| Formula | Case | Theory | Remark | b(⁹¹Zr) (axial hf coupling, A∥ = a + 2b) [MHz] |
|---|---|---|---|---|
| m-zirconia | vacancy–scandium complex (V_{O}–Sc_{Zr}), charge +2, spin 1/2, on the O site with 3 Zr at a mean 2.09 Å, about C1 symmetry, nucleus: Zr with 7 O at 2.04 to 2.28 Å, 4.66 Å from the atom with the most spin | PBEsol on HSE06 geometries | the isotropic part lacks core polarization | -1.49 |